When AsF$_5$Tl$_2$ (I4mm, No. 107) is calculated with DD-PBE0, the calculated lowest direct bandgap is 6.497 eV.
When CdMgSe$_2$ (I-42d, No. 122) is calculated with HSE, the calculated lowest direct bandgap is 2.539 eV.
We ran HSE on Cd3ZnS3Se (R3m) and found that its calculated lowest direct bandgap is 2.143 eV.
When 2H-CuAlO2 (P63/mmc) (-3.6% biaxial strain in the (11-20) plane, other dimensions held) is calculated with HSE, the calculated lowest direct bandgap is 3.829 eV.
When Mg4Zn2S4TeSe (Cm) (+3% shear strain between [001] and [010]) is calculated with M06-HF, the calculated lowest direct bandgap is 7.846 eV.
We ran HSE06@PBE on cadmoselite (CdSe) (at 4 GPa) and found that its calculated lowest direct bandgap is 1.559 eV. As measured, CdSe (wurtzite, P63mc) at ambient pressure has a band gap of 1.73 eV (at Γ).
When PbSnTe$_4$Zn$_2$ (I-4, No. 82) is calculated with r²SCAN, the calculated lowest direct bandgap is 1.264 eV.
When CuK$_4$O$_2$RbS (P4/mmm, No. 123) is calculated with r²SCAN, the calculated lowest direct bandgap is 1.566 eV.
We ran DD-RSH-CAM on CdF$_6$K$_2$Zn (Fm-3m, No. 225) and found that its calculated lowest direct bandgap is 9.895 eV.
When BaV2O6 (Pbam) is calculated with AM05, the calculated lowest direct bandgap is 1.974 eV.
We ran SOGGA on bridgmanite (MgO$_3$Si) (Pnma, No. 62) and found that its calculated lowest direct bandgap is 5.963 eV. When MgO3Si (enstatite, Pbca) is measured, the band gap is 8.8 eV (300 K, normal-incidence specular reflectance).
When AlCdInSe$_3$Te (P1, No. 1) (uniaxial strain ∥ [100]: +3.6%) is calculated with HISS, the calculated lowest direct bandgap is 2.468 eV.
We ran HSE12 on AsBiLu$_2$O$_8$ (C2, No. 5) (+1.2% (001) biaxial strain) (remark: doubtful: the cells may differ in a second way, such as a distortion that only some of them made, so their differences needn't come from the stated change) and found that its calculated lowest direct bandgap is 3.579 eV.
We ran r²SCAN+rVV10 on H$_6$IrNaSn (P3m1, No. 156) and found that its calculated lowest direct bandgap is 2.041 eV.
When GaBrI2 (Cm) is calculated with RS-DDH, the calculated lowest direct bandgap is 3.657 eV.
We ran mBJ on wurtzite ZnSe (P63mc) (at 1 GPa) and found that its calculated lowest direct bandgap is 2.974 eV. Measurements on ZnSe (wurtzite, P63mc) at ambient pressure find a band gap of 2.8 eV (300 K, direct).
When MgO$_3$Sn (Pnma, No. 62) is calculated with LDA, the calculated lowest direct bandgap is 2.337 eV.
When F$_6$NaScSr (P312, No. 149) is calculated with MS-PBEl, the calculated lowest direct bandgap is 7.615 eV.
When Ba$_4$OP$_2$ (Cmce, No. 64) (-0.5% (001) biaxial strain) is calculated with HSE, the calculated lowest direct bandgap is 1.639 eV, the ΔE vs. the undeformed cell is 0.298 meV/atom and the direction-averaged in-plane stress σ$_{ip}$ (positive for tension) is -0.307 GPa.
When S$_2$Sn (Pnnm, No. 58) is calculated with HSE, the calculated lowest direct bandgap is 1.084 eV. In experiments on S2Sn (CdI2 type (C6), P-3m1), the smallest direct gap is 2.88 eV (direct transition, optical absorption).
We ran HSE on SeTeZn$_2$ (P3m1, No. 156) (at 2 GPa) and found that its calculated lowest direct bandgap is 1.530 eV. Experimentally, ZnSe0.5Te0.5 (alloy, F-43m) at ambient pressure has a band gap of 2.12 eV.
When Cl$_4$HgPbTl$_2$ (C2/m, No. 12) (-1% (100) biaxial strain) is calculated with r²SCAN+SOC, the calculated lowest direct bandgap is 2.585 eV.
We ran SCAN on Ba$_2$O$_6$SnTi (Fm-3m, No. 225) (at 6 GPa) and found that its calculated lowest direct bandgap is 3.572 eV.
When C40 CrSi$_2$ (P6$_2$22, No. 180) (uniaxial strain ∥ [11-20]: +4.5%) is calculated with LDA, the calculated lowest direct bandgap is 0.398 eV. Experimentally, unstrained CrSi2 (P6222) has a smallest direct gap of 0.67 eV (optical absorption).